1. Cl3IMoO (P1): DFT-LDA (remark: doubtful) direction-averaged hole mass m_h (harmonic mean) 0.596 m_0
2. Ag2Al2SSe3 (C2): PET-OMat-S (machine-learned potential) Hill-averaged shear modulus G_H 17.96 GPa, isotropic Young's modulus in the Voigt–Reuss–Hill (VRH) scheme 48.50 GPa, Poisson's ratio (Hill) 0.350, isotropic aggregate V_P 4.112 km/s, aggregate shear-wave velocity V_S 1.975 km/s, Debye temperature from elastic constants 228.3 K
3. La2Ir4GeAs3 (P-4m2), neutral As interstitial, 30-atom cell, from the pure elements: r2SCAN+SOC (remark: doubtful: it includes the strain energy of another functional's geometry) ΔE_f 3.30 eV
4. zirconium monochloride, neutral Cl vacancy defect in a sheet, 36-atom supercell, Zr-rich conditions: HSE06 hybrid DFT (remark: doubtful: it includes the strain energy of another functional's geometry) ΔE_f 0.95 eV
5. C2Ge3Si3Sn2 (I-4m2), Ga dopant on a Si site (next to 4 C), 1 of 15 replaced: r2SCAN meta-GGA a 3.750 Å, lattice constant c 26.76 Å, mean distance between the dopant and its 4 nearest neighbours 2.245 Å, volume change per atom 0.677 %
6. SrCa2Ga2 (I4/mmm), (100) surface, 14.5 Å film: r2SCAN meta-GGA vacuum work function 2.72 eV
7. AuPdV (I4mm), (110) facet, film 9.7 angstroms in thickness: r2SCAN meta-GGA vacuum work function 4.66 eV
8. Ge2NiY6 (P-62m): MACE-MPA-0 (machine-learned potential) Hill-averaged shear modulus G_H 22.33 GPa, isotropic Young's modulus in the Voigt–Reuss–Hill (VRH) scheme 59.51 GPa, second-order elastic constant C11 93.09 GPa, second-order elastic constant C12 45.07 GPa, second-order elastic constant C13 48.66 GPa, second-order elastic constant C33 67.82 GPa
9. CrMo7N8 (P3m1), F dopant on a N site (site 4 of 4), dopant: F, 12.5%: HSE06 hybrid DFT D(E) averaged from about 0.4 eV below to about 0.4 eV above E_F 0.299 states/eV per atom
10. Mo3V (Immm), (010) facet, film 4.4 angstroms in thickness: r2SCAN+SOC surface formation energy 3.01 J/m2
11. Ge3IrSr (I4mm), (100) facet, film 13.3 angstroms in thickness: HSE06 hybrid DFT vacuum work function 3.90 eV
12. Ba4N2FBr (R-3m), S substituting for N, 1 in 8: r2SCAN meta-GGA (remark: doubtful) cell spin magnetic moment 0.287 μ_B, highest spin magnetic moment among all atomic sites 0.009 μ_B
13. wurtz-stannite Cu2MgSe4Si, Sb dopant on a Se site (site 1 of 3), 1 of 16 replaced: DFT (PBEsol) (remark: doubtful: the moment doesn't fit the electron count, so bands are partly filled on this k-mesh) cell spin magnetic moment 0.636 μ_B, highest spin magnetic moment among all atomic sites 0.093 μ_B
14. ordered NbW0.5Mo0.5 (Fm-3m), (110) facet, film 6.8 angstroms in thickness: DFT (PBEsol) surface formation energy 3.03 J/m2
15. O12Y4Zr3 (R-3): SevenNet-0+D3(BJ) (machine-learned potential) (remark: without LO-TO splitting) top zone-centre optical mode 716 1/cm
16. Fe2LiP2 (Fmmm): PBEsol+SOC theoretical electronic band gap 0.00 eV
17. AgGaSc, (100) film, ~9 Å thick ({11-20} of the parent hexagonal lattice), outermost Ag replaced by Mg: r2SCAN meta-GGA D(E) averaged from about 0.2 eV below to about 0.2 eV above E_F 0.789 states/eV per atom
18. MgNbPd6 (P4/mmm), Mo dopant on a Nb site, 1 of 4 replaced: r2SCAN meta-GGA (remark: doubtful) D(E) averaged from about 0.4 eV below to about 0.4 eV above E_F 0.461 states/eV per atom
19. AgAl5 (P3m1), Ge dopant on an Al site (site 6 of 10), 1 of 40 replaced: r2SCAN meta-GGA (remark: doubtful: the cell, or its vacuum, may be too small for this result) mean distance between the dopant and its 12 nearest neighbours 2.849 Å
20. AgAuCoSn2 (P3m1): HSE03 magnetic moment 0.23 Bohr magnetons per atom
21. BiYZr (P4/nmm), (100) facet, film 8.6 angstroms in thickness: r2SCAN meta-GGA vacuum work function 3.66 eV
22. Mn5Si (P-62m), neutral Si antisite on the Mn site (next to 9 Mn and 3 Si), 36-site supercell: r2SCAN meta-GGA (remark: doubtful) spin polarization around the Fermi energy -4.93 %, highest spin magnetic moment among all atomic sites 2.590 μ_B
23. ordered Hf2.5Zr0.5Co2 (P4/mmm): DFT (PBEsol) aggregate shear-wave velocity V_S 2.102 km/s, Debye temperature from elastic constants 276.8 K
24. Ge4La2Rh3Zn (P-4m2), neutral Ge vacancy defect (site 3 of 3), 30-atom cell, chemical potentials of the pure elements: optB88-vdW (remark: doubtful: it includes the strain energy of another functional's geometry) ΔE_f 1.16 eV